DFT results

the reaction BHN(C(CH3)(NCH3))(CH3)* → BN(C(CH3)(NCH3))(CH3)* + H* on Ru(10-15); r2SCAN+rVV10//rev-vdW-DF2 (remark: the same calculation in rev-vdW-DF2 missed its lab check; a bond is so stretched that an adsorbate may be little more than its pieces); activation energy from the adsorbed reactant 0.02 eV